When a lone Ir ad-atom directly on TaC(100), with no layer in between is calculated with rev-vdW-DF2 (remark: the same calculation in r2SCAN+rVV10 missed its lab check on metal adatoms), the ΔE_ads from the free atom (negative = exothermic) is -6.026 eV.
When a coherent periodic TiO₂/HfO₂ multilayer in the anatase structure with (001)-oriented layers (1 and 1 cation planes in turn, stress-free, space group C2, the ideal anatase cell's axes a ≤ b) is calculated with LDA (remark: the same calculation in r2SCAN+rVV10 missed its lab check; the cell is polar, so this may be a frozen ferroelectric's response), the frequency of the a-polarised soft phonon is 90 cm⁻¹, the soft-mode frequency (E ∥ b) is 90 cm⁻¹, the soft-mode wavenumber along c is 90 cm⁻¹, the soft-mode fraction of the ionic dielectric tensor component ε_ion,aa is 0.55, the relative weight of the soft mode in the phonon part of the permittivity (E ∥ b) is 0.55 and the relative weight of the soft mode in the phonon part of the permittivity (E ∥ c) is 0.38.
We ran HSE06 on r2SCAN geometries on vacancy-mediated migration of aluminum in vanadium nitride (No. 187) (replacing vanadium, with a vanadium-site vacancy as its partner) (remark: not checked against measurements; a structure wasn't relaxed in its final electronic state; a hybrid on so coarse a k-mesh is unreliable in a metal; activation energies built on it missed their lab check) and found that its activation energy for migration within the (001) plane is 2.20 eV.
When an N atom (bonded to 1 Si at 1.75 Å and 3 Ga at 1.93 to 2.02 Å; 0.8 Å into the GaN from the interface at the N face (000-1) of GaN) in a stack of Si3N4 on the polar faces of GaN is calculated with HSE06 ΔSCF (remark: atoms' shifts narrowly missed their lab check; one small model of the interface), the core-level shift (CLS) of N 1s from its mean binding energy at interior sites of the GaN is 0.51 eV.
We ran transition-state theory on r2SCAN+rVV10 on the reaction GeCl4 → GeCl3* + Cl* (opening one of the surface's Si-Si bonds) on H-passivated Si(100)-2×1 with each dimer atom bonded to one H (10 Pa gas pressure, 1.18 nm² cell) (remark: this method missed its lab check on sticking probabilities; from a constrained structure, not a true saddle; with estimated vibrations) and found that its base-10 logarithm of the per-site net rate in s⁻¹ at 150 °C, assuming no competing reactions is -16.2, its base-10 logarithm of the per-site net rate in s⁻¹ at 250 °C, assuming no competing reactions is -13.0, its base-10 logarithm of the per-site net rate in s⁻¹ at 350 °C, assuming no competing reactions is -10.8 and its base-10 logarithm of the per-site net rate in s⁻¹ at 450 °C, assuming no competing reactions is -9.2.
We ran r2SCAN on an O atom (neighbours Zn at 1.87 Å (which has 4 O), Zn at 1.91 Å (4 O), In at 2.00 Å (5 O)) in amorphous indium-zinc oxide (1:1 In:Zn) (melt-quench model no. 1, without defects) (remark: not checked against measurements; a learned potential made the glass) and found that its O 1s binding energy shift without final-state effects, relative to the O average in the defect-free film is -0.35 eV.
When the gas-phase dissociative ionization e⁻ + AuMe(CNMe) → AuMe⁺ + CNMe + 2 e⁻ (CNMe: methyl isocyanide) is calculated with PBE0-D3(BJ)//ωB97X-D3(BJ) (remark: not checked against measurements), the thermodynamic threshold (T = 0 K) is 11.26 eV.
When polar orthorhombic (Pca21) HfO2 with Ba on 3.12% of the cation sites and compensating vacancies on 1.56% of the O sites ((001) film at +1% biaxial strain, one quasi-random Hf31BaO63 cell) is calculated with r2SCAN+rVV10, the V/N_cation is 33.89 Å³, the average polar anion displacement relative to the fluorite structure is 0.279 Å and the average in-plane normal stress, (σ_1 + σ_2)/2, tension positive is 4.3 GPa.
When antipolar orthorhombic (Pbca) Hf0.5Zr0.5O2 with La on 6.25% of the cation sites and compensating vacancies on 1.56% of the O sites (clamped to the polar phase's (111) plane at -2% biaxial strain, in its own lowest orientation, one quasi-random Hf15Zr15La2O63 cell) is calculated with PBEsol (remark: not checked against measurements), the shortest lattice parameter of the pseudocubic cell is 4.999 Å, the middle pseudocubic lattice parameter is 5.061 Å and the long-axis lattice parameter of the pseudocubic cell is 5.226 Å.
We ran r2SCAN on an O atom (bonded to 2 In and 1 Zn at 1.97 to 2.07 Å) in amorphous InGaZnO4 of low density (5.24 g/cm³) (defect-free, quenched sample 7) (remark: such values missed their lab check; a learned potential made the glass) and found that its ¹⁷O QCC (C_Q) is -4.89 MHz and its electric-field-gradient (EFG) asymmetry η is 0.85.
When adsorption system of O₃ on hydroxylated ZrO₂(1̄11) (monoclinic phase), 4.5 bridging OH nm^-2 (molecularly adsorbed at 0.75 per nm²) is calculated with ωB97M-V//r2SCAN+rVV10 (remark: not checked against measurements), the energy of adsorption, negative when adsorption is favorable is -0.62 eV.
When the reaction dmap* → CH3N(CH3)CH2C(CH3)O* + H* on Ni/Si-terminated NiSi(111) (dmap: 1-dimethylamino-2-propoxide) is calculated with harmonic transition-state theory on rev-vdW-DF2 (remark: this method missed its lab check on barriers), the log10(k_1/s⁻¹), forward step, T = 200 °C is -0.5, the log10(k_1/s⁻¹), forward step, T = 300 °C is 1.8, the log10(k_1/s⁻¹), forward step, T = 400 °C is 3.5 and the log10 of the reverse rate constant in s⁻¹ at 300 °C, per site at unit coverages is -1.3.
We ran r2SCAN+rVV10 on wurtzite Al0.67Sc0.33N with Ca on 6.25% of the cation sites and compensating vacancies on 2.08% of the N sites (stress-free, one quasi-random Al29Sc16Ca3N47 cell, single domain) and found that its clamped-ion term e33^(0) is -0.41 C/m², its internal-strain term of e33 is 2.88 C/m² and its C33 (clamped-ion) is 348 GPa.
When the reaction OH(surface) + 1/2 Cl2(g) → Cl(surface) + 1/2 O2(g) + 1/2 H2(g) on structurally rearranged OH-functionalized amorphous Al₂O₃ surface following OH-to-Cl ligand exchange at 1.8 nm⁻² (1.11 nm² supercell) is calculated with RPBE//r2SCAN+rVV10 (remark: not checked against measurements; a rebuilt layer, which a real surface needn't reach; one patch of a glass that a learned potential made), the coverage-averaged reaction energy, 0 → this coverage is 1.42 eV.
We ran r2SCAN+rVV10//rev-vdW-DF2 on N(CH3)3 adsorbed on Al-terminated Al3Ta(110) (remark: the same calculation in rev-vdW-DF2 missed its lab check on binding energies) and found that its free energy of adsorption with harmonic vibrational contributions at 200 °C and 10 Pa is 0.11 eV, its free energy of adsorption with harmonic vibrational contributions at 300 °C and 10 Pa is 0.36 eV and its free energy of adsorption with harmonic vibrational contributions at 400 °C and 10 Pa is 0.61 eV.
We ran ωB97X-D3(BJ) on gaseous Se(SiH3)⁻ (singlet, anion of: (silyl)selenium) and found that its Se Hirshfeld charge is -0.68 e and its total charge of the silyl moiety in the Hirshfeld scheme is -0.33 e.
We ran rev-vdW-DF2 on Al(C2H5)3 adsorbed on Al-terminated θ-CuAl2(001) precovered with 6.2 C2H5 per nm² (1.46 nm² cell) (remark: this method missed its lab check on clean surfaces; the surface itself rearranges) and found that its E_ad (negative = bound) is -0.62 eV.
When a Ga atom (bonded to 5 O; 3.48 Å from the defect) at an O vacancy holding one H (charge +1; as H on metal; the missing O was bonded to 3 Ga; nearest metals Ga at 1.7 Å, Ga at 1.9 Å, Ga at 2.5 Å, Ga at 3.1 Å and Ga at 3.5 Å) in amorphous Ga2O3 is calculated with r2SCAN (remark: such values missed their lab check; a learned potential made the glass), the ⁷¹Ga NMR quadrupolar coupling parameter C_Q is -14.7 MHz and the electric-field-gradient (EFG) asymmetry η is 0.34.
We ran r2SCAN on a Zn atom (bonded to 3 O and 1 H; to 4 O without the defect; 1.65 Å from the defect) at an O vacancy holding one H (charge -1; as H on metal; the missing O was bonded to 1 Ga and 2 Zn; nearest metals Ga at 1.5 Å, Zn at 1.7 Å, Zn at 1.8 Å, Zn at 2.7 Å and Ga at 3.3 Å) in non-crystalline In–Ga–Zn oxide with [In]:[Ga]:[Zn] = 1:3:6 (remark: not checked against measurements; a learned potential made the glass; metals trap two of the electrons, and in HSE06 such forms are almost never as stable as charge +1; without the cell's charged background, about 0.2 eV higher per unit of positive charge; with the core hole its sign may differ) and found that its Zn 1s binding energy shift without final-state effects, relative to the Zn average in the defect-free film is 0.85 eV and its initial-state ΔBE(Zn 1s) vs. the same atom without the defect is 0.48 eV.
We ran LC-ωPBE-D3(BJ)/SMD//B3LYP-D4 on the aqueous cleavage of the Ga-O bond of Ga(OH)2(H2O)-OIn(OH)2(H2O) (a cluster model of an oxide of In, Ga, Zn or Sn, such as IGZO or ITO) by F⁻ (with 3 extra explicit water molecules and 1 M etchant, route where the new group first attaches to the metal) (remark: this method missed its lab check; the metal has fewer neighbors than in many solids, so may react far more easily than its film; the metal may hold too few waters; ωB97M-V's barriers on metals are below measured ones; forms with a further bridge, which can be much lower, were left out) and found that its ΔG‡ at 25 °C (maximum rise in G from the reactants or any prior minimum) is 29.9 kJ mol⁻¹ and its log10 k (Eyring, per bond, k in s⁻¹, 25 °C, 1 M etchant) is 7.6.
We ran RPBE//rev-vdW-DF2 on the reaction Ru(EtCp)(dmpd)* + O* → Ru(dmpd)* + cyclo[C(CH2CH3)(O)CHCHCHCH]* on Ru(0001) precovered with 5.0 O per nm² (1.59 nm² cell, dmpd: 2,4-dimethylpentadienyl) (remark: a lower path, on which other bonds change too, may exist; DFT didn't follow the whole path; the clean surface's cell may differ in width; the clean surface's value is doubtful; it binds differently on the clean surface) and found that its E_TS(covered) − E_TS(clean), both relative to the gas phase is -0.61 eV.
When a-InGaZnO (In:Ga:Zn = 3:2:1) with one O atom replaced by Cl (O site with Zn–O = 2.01 Å and In–O = 2.04, 2.10 Å before defect formation, E_F = E_CBM, chemical potentials from ½Cl₂ and ½O₂) is calculated with HSE06 (relaxed in HSE06) (remark: a learned potential made the glass; not checked against measurements; one site in one model; the ion has left its site, so it's more like an interstitial near a neutral vacancy), the E_f (q = -1) is 2.27 eV.
We ran HSE06 on r2SCAN geometries on an H atom (neighbours Ga at 1.64 Å (which has 4 O), In at 2.34 Å (2 O); nearest O at 2.60 and 2.64 Å) at an O vacancy holding one H (charge -1; as H on metal; the missing O was bonded to 1 In, 1 Ga and 1 Zn; nearest metals In at 2.2 Å, In at 2.6 Å, Ga at 3.3 Å, Zn at 3.6 Å and Ga at 3.8 Å) in non-crystalline In–Ga–Zn oxide with [In]:[Ga]:[Zn] = 2:1:1 (remark: such values missed their lab check, which had only other elements; a learned potential made the glass; it may ionize in a larger cell; metals trap two of the electrons, and in HSE06 such forms are almost never as stable as charge +1; includes a lasting rearrangement of the glass) and found that its C_Q(²H) is 0.061 MHz and its electric-field-gradient (EFG) asymmetry η is 0.13.
When the reaction HF(g) → HF(surface, split or whole) on hydroxylated monoclinic HfO₂(1̄11) (2.3 terminal + 2.3 bridging OH nm⁻²) after adsorbing 1.5 HF nm⁻² (1.31 nm² supercell) is calculated with rev-vdW-DF2//r2SCAN+rVV10 (remark: not checked against measurements), the coverage-averaged reaction energy, 0 → this coverage is -1.71 eV and the coverage-averaged reaction energy, 0.8 nm⁻² → this coverage is -1.59 eV.
We ran r2SCAN+rVV10 on polar orthorhombic (Pca21) ZrO₂ with Ce on 6.25% of the cation sites (film orientation (111), +3% biaxial strain, single quasi-random Zr₃₀Ce₂O₆₄ supercell, lowest unconstrained path located for switching 32 formula units) (remark: not checked against measurements; its saddle is one of uniform reversal) and found that its energy barrier for polarization reversal is 3.0 meV per formula unit.
When the reaction of adsorbed RhF₆ with adsorbed SiCl₃ to form adsorbed RhF₅ and SiCl₃F on silicon-terminated RhSi(011) (MnP-type structure with b < a < c) is calculated with r2SCAN+rVV10//rev-vdW-DF2 (remark: this method puts whole depositions too far uphill), the reaction energy relative to isolated adsorbed species, without coadsorbate interactions is -1.83 eV.
We ran r2SCAN on the antiphase boundary on (110) in zinc selenide (No. 216) (laterally shifted from the ideal geometry, p = 10×10²⁰ cm⁻³) (remark: not checked against measurements) and found that its fault energy per unit area is 1624 mJ/m².
When gaseous AlCl2(SH)⁻ (doublet, anion of: dichloro(sulfanyl)aluminium) is calculated with ωB97X-D3(BJ), the centre-to-ligand Al–Cl distance is 2.202 Å, the d(Al–S) is 2.271 Å, the Cl–Al–Cl valence angle is 109 degrees, the narrowest Cl–Al–S angle is 104 degrees and the ∠(Cl–Al–S)_max is 109 degrees.
When (Li, Ti)-codoped w-AlN with Li on 2.08% and Ti on 4.17% of cation sites (fully relaxed, single Al₄₅Ti₂LiN₄₈ SQS) is calculated with LDA, the ε_⊥^S (static, E ⊥ c) is 8.51 and the ε_33^S (static) is 10.38.
When the Te_O defect in alpha-quartz silica (No. 154) (spin-polarized, total moment 1 μB at charge state +1 and 0 μB at charge state 0) is calculated with HISS, the total mass-weighted distortion ΔQ (+1/0) is 2.08 amu^½ Å and the largest single-atom relaxation between charge states +1 and 0 is 0.15 Å.
When the gas-phase protolysis TaBr5 + HI → TaBr4I + HBr is calculated with ωB97M-V//ωB97X-D3(BJ), the Eckart tunneling correction factor for the highest transition state at 100 °C is 1.2, the Eckart tunneling correction factor for the highest transition state at 200 °C is 1.1, the Eckart tunneling correction factor for the highest transition state at 300 °C is 1.1 and the Eckart tunneling correction factor for the highest transition state at 400 °C is 1.1.
We ran LDA on r2SCAN geometries on the inclusion of four hexagonally stacked layers on (111) in aluminum antimonide (No. 216) (both boundaries taken together) (remark: not checked against measurements) and found that its fault energy per unit area is 50.3 mJ/m².